DFT results

Crystal, System, Method, Remark, Result
"bare Si(100), with buckled dimers (p(2×2))", "reaction InMe3 → InMe2* + Me* (dissociative adsorption), computational cell spanning 1.18 nm^2", r²SCAN+rVV10, -, "change in the cell's outward dipole (with the products adsorbed, from the surface before the step) 0.38 e Å"
amorphous SiO₂ surface bearing 1.4 free OH groups per square nanometer, "etch step (*O)3SiF + HF(g) → (*O)2SiF2 + *OH (HF breaking the Si-O back bond), Si site with initial bond lengths Si-F 1.58 Å and Si-O 1.62, 1.64, 1.66 Å, breaking the 1.66 Å bond, 1.45 nm² cell", r²SCAN+rVV10, "one patch of a glass that a learned potential made; one site of one small amorphous model; the surface is metastable, as it has a lower form", "outward dipole moment of the cell with the products adsorbed, relative to the unreacted surface -0.15 e Å"